At the LC-ωPBE-D3(BJ)/SMD//B3LYP-D4 level, the aqueous cleavage of the Si-N bond of SiF3-NHSiH3 (a cluster model of silicon nitride) by HF with acetic acid (3 further explicit waters, etchant at 1 mol/L, its parts already together, associative path) (remark: this method missed its lab check) shows a Gibbs free energy of association of the separated reactants into the reactant complex at 25 °C of 22.2 kJ mol⁻¹, a G_rel of the Si–F bond-forming, H-transfer transition state TS1 (25 °C, zero at separated reactants) of 33.0 kJ mol⁻¹, a Gibbs free energy of the first intermediate (adduct) relative to the separated reactants at 25 °C of 1.3 kJ mol⁻¹, a Gibbs free energy of TS2 (2 H transfers) relative to the separated reactants at 25 °C of 6.8 kJ mol⁻¹, a second-intermediate free energy referenced to the free reactants (adduct, 25 °C) of -23.7 kJ mol⁻¹ and a free-energy change at 25 °C on going from the isolated reactants to the third transition state (formation of the Si-O bond) of -14.1 kJ mol⁻¹.

According to ωB97M-V/SMD//B3LYP-D4, Si-Si cleavage by OH⁻(aq) in SiGe modeled as the SiH(GeH₃)(SiH₃)-SiH₃ cluster (3 extra explicit H2O, [etchant] = 1 M, associative pathway) (remark: this method missed its lab check) has a Gibbs free energy of association of the separated reactants into the reactant complex at 25 °C of 34.3 kJ mol⁻¹, a free energy of the Si–O bond-forming transition state TS1 relative to the isolated reactants at 25 °C of 50.9 kJ mol⁻¹, a Gibbs free energy of the first intermediate (adduct) relative to the separated reactants at 25 °C of 23.2 kJ mol⁻¹, a ΔG‡ of TS2 (Si–Si scission, 25 °C) measured from the separated reactants of 61.0 kJ mol⁻¹, a ΔG of the second intermediate vs. separated reactants (bond broken, new group bound to the center, 25 °C) of 43.9 kJ mol⁻¹ and a Gibbs free energy of the product complex relative to the separated reactants at 25 °C of -57.2 kJ mol⁻¹.

At the r2SCAN-D4/SMD//B3LYP-D4 level, the aqueous cleavage of the Si-As bond of SiH2(OH)-AsH2 (a cluster model of arsenic-doped silicon) by HF2⁻ (3 extra explicit H2O, [etchant] = 1 M, associative pathway) (remark: this method missed its lab check) shows a Gibbs free energy of association of the separated reactants into the reactant complex at 25 °C of 14.5 kJ mol⁻¹, a free energy of the Si–F bond-forming transition state TS1 relative to the isolated reactants at 25 °C of 42.7 kJ mol⁻¹, a Gibbs free energy of the intermediate (adduct) relative to the separated reactants at 25 °C of 31.3 kJ mol⁻¹, a G_rel of transition state 2 (H transfer and Si–As bond rupture, 25 °C, zero at the isolated reactants) of 26.9 kJ mol⁻¹ and a Gibbs free energy of the product complex relative to the separated reactants at 25 °C of -69.5 kJ mol⁻¹.

According to LC-ωPBE-D3(BJ)/SMD//B3LYP-D4, the rupture of the Si–N linkage of Si(OH)₃–NH₂ (a molecular model of silicon nitride) on reaction with the F⁻ ion in water (1 further explicit water, etchant at 1 mol/L, associative path) (remark: this method missed its lab check; with so few waters the separated reactants lie too high, so the etchant seems too reactive) has a Gibbs free energy of association of the separated reactants into the reactant complex at 25 °C of -5.5 kJ mol⁻¹, a free energy of the Si–F bond-forming transition state TS1 relative to the isolated reactants at 25 °C of 16.4 kJ mol⁻¹, a Gibbs free energy of the first intermediate (adduct) relative to the separated reactants at 25 °C of 2.1 kJ mol⁻¹, a Gibbs free energy of the second transition state (H transfer) relative to the separated reactants at 25 °C of 19.6 kJ mol⁻¹, a second-intermediate free energy referenced to the free reactants (adduct, 25 °C) of 13.2 kJ mol⁻¹ and a Gibbs energy ΔG at 25 °C of the third intermediate (an adduct) referenced to infinitely separated reactants of 3.9 kJ mol⁻¹.

According to ωB97M-V/C-PCM//B3LYP-D4, the aqueous cleavage of the Si-H bond of Si(OSiH3)3-H (a cluster model of silicon's native oxide) by HF with H3O⁺ (3 further explicit waters, etchant at 1 mol/L, its parts already together, associative path) (remark: this method missed its lab check) has a Gibbs free energy of association of the separated reactants into the reactant complex at 25 °C of 51.0 kJ mol⁻¹, a free energy of activation from the separated reactants to the first transition state at 25 °C (Si–F bond formation with 2 hydrogen transfers) of 87.6 kJ mol⁻¹, a Gibbs free energy of the intermediate (adduct) relative to the separated reactants at 25 °C of 80.8 kJ mol⁻¹, a ΔG(separated reactants → TS2) for Si–H bond cleavage with transfer of H at 25 °C of 107.6 kJ mol⁻¹ and a Gibbs free energy of the product complex relative to the separated reactants at 25 °C of -73.3 kJ mol⁻¹.

At the r2SCAN-D4/SMD//B3LYP-D4 level, the aqueous cleavage of the Si-Br bond of SiH3-Br by F⁻ (3 further explicit waters, etchant at 1 mol/L, associative path) (remark: this method missed its lab check) shows a Gibbs free energy of association of the separated reactants into the reactant complex at 25 °C of 29.5 kJ mol⁻¹, a Gibbs free energy of the intermediate (adduct) relative to the separated reactants at 25 °C of -33.6 kJ mol⁻¹ and a Gibbs free energy of the product complex relative to the separated reactants at 25 °C of -52.0 kJ mol⁻¹.

According to ωB97M-V/C-PCM//B3LYP-D4, the cleavage of the Ge–Si bond by HF in water for the Ge(SiH₃)F₂-SiH₃ cluster model of SiGe (direct mechanism with no adduct intermediate, 3 additional explicit waters, etchant concentration 1 mol/L) (remark: this method missed its lab check) has a Gibbs free energy of association of the separated reactants into the reactant complex at 25 °C of 16.5 kJ mol⁻¹, a free energy of activation for Ge–F bond formation with Ge–Si bond cleavage and 3 hydrogen transfers at 25 °C, measured from the isolated reactants of 168.4 kJ mol⁻¹ and a Gibbs free energy of the product complex relative to the separated reactants at 25 °C of -9.4 kJ mol⁻¹.

At the LC-ωPBE-D3(BJ)/SMD//B3LYP-D4 level, the cleavage of the Sc–O bond by HCl in water for the Sc(OH)F(H₂O)-OSc(OH)₂(H₂O) cluster model of Sc₂O₃ (reactants plus 3 explicit H2O, preformed etchant complex conc. 1 M, incoming group attaches to the metal first) (remark: this method missed its lab check; includes the metal's uptake of water; the metal may hold too few waters; forms with a further bridge, which can be much lower, were left out) shows a Gibbs free energy of association of the separated reactants into the reactant complex at 25 °C of -119.0 kJ mol⁻¹, a relative free energy ΔG of IM1 at 25 °C (bond still intact, new ligand other than water at the metal centre, separated reactants taken as zero) of -106.2 kJ mol⁻¹, a Gibbs free energy of TS2 (2 H transfers) relative to the separated reactants at 25 °C of -65.9 kJ mol⁻¹, a Gibbs free energy of the second intermediate (bond intact, new non-water ligand on the metal) relative to the separated reactants at 25 °C of -71.0 kJ mol⁻¹, a TS3 free energy vs. free reactants (Sc-O bond rupture, 25 °C) of -65.7 kJ mol⁻¹ and a Gibbs free energy of the product complex relative to the separated reactants at 25 °C of -99.3 kJ mol⁻¹.

At the PBE0-D3(BJ)/SMD//B3LYP-D4 level, the aqueous cleavage of the Si-N bond of SiH(NH2)2-NHSiH3 (a cluster model of hydrogen-rich nitride or polysilazane) by water (3 further explicit waters, in pure water, associative path) (remark: this method missed its lab check) shows a Gibbs free energy of association of the separated reactants into the reactant complex at 25 °C of 5.8 kJ mol⁻¹, a free energy of the Si–O bond-forming transition state TS1 relative to the isolated reactants at 25 °C of 67.4 kJ mol⁻¹, a Gibbs free energy of the first intermediate (adduct) relative to the separated reactants at 25 °C of -16.5 kJ mol⁻¹, a Gibbs free energy of the second transition state (H transfer) relative to the separated reactants at 25 °C of 13.4 kJ mol⁻¹, a second-intermediate free energy referenced to the free reactants (adduct, 25 °C) of 16.5 kJ mol⁻¹ and a Gibbs energy ΔG at 25 °C of the third intermediate (an adduct) referenced to infinitely separated reactants of 3.8 kJ mol⁻¹.

According to DLPNO-CCSD(T)/CBS//B3LYP-D4 plus ωB97M-V/SMD solvation, the aqueous cleavage of the Si-Si bond of SiH(OSiH3)(SiH3)-SiH3 (a cluster model of silicon's native oxide) by water (extra explicit H2O: 3, medium: pure water, mechanism: associative) (remark: this method missed its lab check) has a Gibbs free energy of association of the separated reactants into the reactant complex at 25 °C of 26.5 kJ mol⁻¹, a free energy of the Si–O bond-forming transition state TS1 relative to the isolated reactants at 25 °C of 96.8 kJ mol⁻¹, a Gibbs free energy of the first intermediate (adduct) relative to the separated reactants at 25 °C of 92.4 kJ mol⁻¹, a second-intermediate free energy referenced to the free reactants (adduct, 25 °C) of 108.8 kJ mol⁻¹, a Gibbs energy of the third transition state relative to the separated reactants (Si-Si breaks and 2 H transfers, 25 °C) of 122.4 kJ/mol and a Gibbs free energy of the product complex relative to the separated reactants at 25 °C of -72.8 kJ mol⁻¹.

According to DLPNO-CCSD(T)/CBS//B3LYP-D4 plus ωB97M-V/SMD solvation, the aqueous cleavage of the Si-C bond of Si(OH)3-CH2Cl (a cluster model of a low-k film, as made or after a plasma) by water (extra explicit H2O: 3, medium: pure water, mechanism: associative) (remark: this method missed its lab check) has a Gibbs free energy of association of the separated reactants into the reactant complex at 25 °C of 8.5 kJ mol⁻¹, a Gibbs free energy of the intermediate (adduct) relative to the separated reactants at 25 °C of 57.3 kJ mol⁻¹, a free energy of the second transition state (Si–C bond breaking, 2 hydrogen transfers) with respect to the isolated reactants at 25 °C of 180.3 kJ mol⁻¹ and a Gibbs free energy of the product complex relative to the separated reactants at 25 °C of -86.7 kJ mol⁻¹.

At the ωB97M-V/SMD//B3LYP-D4 level, the aqueous reaction between the OH⁻ anion and Si(CH₂SiH₃)F₂-CH₂SiH₃ (a cluster analogue of SiC or SiCO) that breaks the Si–C linkage (3 extra explicit H2O, [etchant] = 1 M, associative pathway) (remark: this method missed its lab check) shows a Gibbs free energy of association of the separated reactants into the reactant complex at 25 °C of 30.0 kJ mol⁻¹, a G_rel of the Si–O bond-forming, H-transfer transition state TS1 (25 °C, zero at separated reactants) of 41.2 kJ mol⁻¹, a Gibbs free energy of the intermediate (adduct) relative to the separated reactants at 25 °C of -25.8 kJ mol⁻¹, a G(TS2) − ΣG(isolated reactants) for Si–C bond breaking with H transfer at 25 °C of 95.4 kJ mol⁻¹ and a Gibbs free energy of the product complex relative to the separated reactants at 25 °C of -105.4 kJ mol⁻¹.